DFT results

[CHGNet 0.3.0+D3(BJ) (machine-learned potential)] CH3SiNO in Pnma, orthorhombic (remark: doubtful: it relaxed to a cell whose proportions differ from the given one's by over 8%): mean atomic volume = 13 Å^3/atom